Calculated properties

Formula & Space group & Functional & Energy separation of the spin-split valence bands [meV] & Linear spin-splitting coefficient for holes [eV Å] & CB spin splitting [meV] & Conduction-band spin-splitting coefficient α [eV Å] \\
\hline
C$_{6}$H$_{14}$MgN$_{8}$O$_{14}$ & P$\bar{1}$ & r2SCAN+SOC & 0.00 & 0.00 & 0.00 & 0.00 \\
NaBS2O8 & P2/c & r2SCAN+SOC & 0.00 & 0.00 & 0.00 & 0.00 \\